DFT results

| Compound | Space group | Case | Method | Remark | Result |
|---|---|---|---|---|---|
| β-Si<sub>3</sub>N<sub>4</sub>(10-10) (4.5 NH<sub>2</sub>/nm², 4.5 NH/nm²) after uptake of 0.8 HF/nm² | - | simulation cell with a 1.32 nm² cross-section parallel to the surface | r2SCAN+rVV10 | from a provisional projection | mean ICOHP per H–N bond, added H with 1 N neighbours -8.79 eV; mean ICOBI per H–N bond, added H with 1 N neighbours 0.90 |
| α-cristobalite SiO<sub>2</sub>(101) with a single-silanol surface concentration of 4.9 × 10¹⁴ cm⁻² | - | reaction O-AlCl2* + H2 → O-AlHCl* + HCl (co-reactant's ligand exchange; following O-H* + AlCl3 → O-AlCl2* + HCl; the grafted Al is bonded to one O and one OH of the surface), calculated in a cell of 1.63 square nanometers | HSE06-D3(BJ)//r2SCAN+rVV10 | not checked against measurements | reactant E<sub>ad</sub> (negative for exothermic adsorption) -0.12 eV; reaction energy from separated reactants to separated products 1.56 eV; pre-desorption reaction energy E<sub>rxn</sub> (vs. separated reactants) 1.18 eV; E<sub>des</sub> of the gas-phase product 0.39 eV |
| amorphous In-Ga-Zn oxide (In:Ga:Zn = 10:1:1) | - | In atom (with a share of the trapped electrons; neighbours O at 2.10, 2.20, 2.24 and 2.26 Å; nearest metal In at 2.75 Å; 2.78 Å from the defect) at an O vacancy holding one H (charge -1; as H on metal; the missing O was bonded to 4 In; nearest metals In at 2.0 Å, In at 2.4 Å, Zn at 2.6 Å, In at 2.8 Å and In at 2.8 Å) | r2SCAN meta-GGA | not checked against measurements; a learned potential made the glass; it may ionize in a larger cell; metals trap two of the electrons, and in HSE06 such forms are almost never as stable as charge +1; includes a lasting rearrangement of the glass; without the cell's charged background, about 0.2 eV higher per unit of positive charge; with the core hole its sign may differ | In 1s binding energy shift in the initial-state approximation, relative to the In mean in the pristine film 0.38 eV; In 1s binding energy shift in the initial-state approximation, relative to the same atom without the defect 0.71 eV |
| an intermediate of the gas-phase ligand exchange ScCp2Cl + Zn(C2H5)2 → Sc(C2H5)Cp2 + Zn(C2H5)Cl | - | singlet, with both the old and the new bonds, off the path | PBE0-D3(BJ)//ωB97X-D3(BJ) | not checked against measurements | enthalpy at 298 K with respect to the infinitely separated reactants -73.8 kJ/mol |
| monoclinic ZrO<sub>2</sub> | - | Y<sub>Zr</sub>-Y<sub>Zr</sub> pair, charge -1, spin 1/2, about C1 symmetry, nucleus: O with 2 Zr at 2.02 to 2.05 Å and 1 Y at 2.28 Å, 2.81 Å from the atom with the most spin | r2SCAN on HSE06 geometries | this charge is never the stable one | C<sub>Q</sub>(¹⁷O) 1.29 MHz; spin-up minus spin-down electron count in the atom's Voronoi cell 0.036 electrons |
| Sc_Mo defect 0.6 Å beneath the Si-terminated (110) surface of Mo<sub>3</sub>Si | - | - | BEEF-vdW on rescaled rev-vdW-DF2 geometries | the same calculation in rev-vdW-DF2 missed its lab check on pure metals | substitutional formation energy E<sub>form</sub> (Sc supplied by solid scandium, Mo removed to solid molybdenum) -1.27 eV; impurity segregation energy, E(this site) − E(same site type 4.1 Å deep) -1.26 eV |
| gas-phase insertion reaction of SiF<sub>2</sub> with ScBr<sub>3</sub> giving Sc(SiBrF<sub>2</sub>)Br<sub>2</sub> | - | - | ωB97X-D3(BJ) | a species has a lower isomer; the bond is only partly broken in the product | Hirshfeld charge of the scandium atom in the product 0.41 e; Hirshfeld charge of the silicon atom in the product 0.37 e |
| reaction HCHO* → HCO* + H* on Ir(111) precovered with 1.9 hfac per nm² | - | 1.61 nm² cell, hfac: hexafluoroacetylacetonate | r2SCAN+rVV10//rev-vdW-DF2 | the same calculation in rev-vdW-DF2 missed its lab check on clean surfaces' barriers; the saddle is mainly another motion than the bond's breaking; the clean surface's cell may differ in width; the clean surface's value is doubtful | change in apparent activation energy relative to the clean surface, both measured from the gas phase 0.01 eV |
| interstitial Ru in amorphous TiSi<sub>2</sub>O<sub>6</sub> | - | ground-state site in each structural model, averaged over models | HSE06 on r2SCAN geometries | not checked against measurements; a learned potential made the glass | (+3/+2) defect level above the top of the valence band 1.59 eV |
| beta-Ga<sub>2</sub>O<sub>3</sub> | - | P<sub>i</sub> defect, defects of charge +5 at 1×10²⁰ cm⁻³, no scattering by free electrons or holes, mean over crystal directions | PBEsol (partly with r2SCAN force constants) + T-matrix and Boltzmann transport | the same calculation in r2SCAN missed its lab check on dopants that give free carriers; the defect's scattering is probably a little low; rough, as a distortion around the defect is nearly unstable | lattice thermal conductivity at 300 K with a boundary scattering length of 20 nm 3.75 W/m·K; lattice thermal conductivity at 300 K with a boundary scattering length of 100 nm 4.97 W/m·K; lattice thermal conductivity at 300 K with a boundary scattering length of 1000 nm 6.47 W/m·K |
| reactant complex of the gas-phase abstraction Cu(iPr-amd) + O → Cu(CH3CH(CH2)NC(CH3)NCH(CH3)CH3) + OH | - | triplet; iPr-amd: N,N'-diisopropylacetamidinate | PBE0-D3(BJ)//ωB97X-D3(BJ) | not checked against measurements | enthalpy at 298 K with respect to the infinitely separated reactants -267.3 kJ/mol |
| bilayer of α-In2Se3-type Al2Te3 (fourfold side down) in AbBcA BaAcB stacking | - | stacking written from the bottom layer up, anion sites capitalized | HSE06-D3(BJ) on r2SCAN+rVV10 geometries | not checked against measurements; rough, as the gap is nearly or fully closed | electrostatic potential of the top vacuum region relative to the bottom one -2837.3 mV |
| Ge | - | Bi<sub>Ge</sub>-C<sub>Ge</sub> pair, μ<sub>tot</sub>(q = 0) = 1 μB, μ<sub>tot</sub>(q = -1) = 0 μB | HISS | such values missed their lab check | vertical photoionisation energy for electron release from charge state -1 0.30 eV; vertical emission energy for radiative capture of a hole by the defect in charge state -1 0.76 eV; vertical optical ionization energy, hole to the valence band, initial charge state 0 1.04 eV |
| CaF2 | Fm-3m | O on F's site, net spin 1 μB at charge 0 and 0 μB at charge -1 | DD-r2SCAN | - | mass-weighted lattice relaxation ΔQ between the 0 and -1 charge states 3.01 amu^½ Å; maximum ionic displacement between the 0 and -1 charge states 0.21 Å |
| an O vacancy with added NH near the interface of monoclinic HfO2(001) on amorphous SiO2 | - | 0.7 Å into the monoclinic HfO2 from interface 1 | HSE06 hybrid DFT | one site in one model; this method missed its lab check | (+2/0) charge transition level above the VBM of monoclinic HfO<sub>2</sub> 2.18 eV |
| ZrB<sub>2</sub> | P6/mmm, no. 191 | gold diffusion by exchange with a vacancy, replacing zirconium, with a zirconium-site vacancy as its partner | r2SCAN meta-GGA | not checked against measurements; activation energies built on it missed their lab check | migration energy in the (001) plane 4.77 eV; upper-bound activation energy for migration in three dimensions 8.19 eV; highest saddle-point energy for solute jumps, relative to the most stable solute–vacancy pair 4.77 eV |